First-principles data

[HSE06 hybrid DFT] O vacancy with added N near the amorphous SiO₂/amorphous InGaZnO₄ interface (model 2), d_int = 0.5 Å (in a-InGaZnO₄, from interface #2) (remark: one site in one model; the glass itself may hold the carrier; includes a wider rearrangement of the stack; this method missed its lab check): trap energy ET − EV for the +3/+2 transition, with respect to the a-InGaZnO₄ valence band = 0.29 eV
[HSE06 hybrid DFT] V_Ga decorated with H near the a-Al₂O₃/a-InGaZnO₄ interface, d_int = 2.2 Å (in a-InGaZnO₄, from interface #1) (remark: one site in one model; a metastable level; the passivant doesn't stay bonded at the defect; includes a wider rearrangement of the stack; its depth differs with its charge; this method missed its lab check): trap energy ET − EV for the +1/0 transition, with respect to the a-InGaZnO₄ valence band = 1.47 eV
[r2SCAN meta-GGA] an O vacancy with added F near the interface of amorphous HfO2 on amorphous InGaZnO4, 1.0 Å into the amorphous InGaZnO4 from interface 1 (remark: one site in one model; one charge is only metastable; the glass itself may hold the carrier; includes a wider rearrangement of the stack; the same calculation in HSE06 missed its lab check): trap energy ET − EV for the 0/-1 transition, with respect to the a-InGaZnO₄ valence band = 1.86 eV